FeCoGa2 (P4/mmm, No. 123) by DFT-PBEsol → near-Fermi-level density of states (DOS, window half-width ≈ 0.2 eV) 0.739 states/eV per atom, ⟨vF⟩ 2.680 10⁵ m/s, spin polarization near the Fermi level -50.86 %, maximum site-projected spin moment 0.487 μB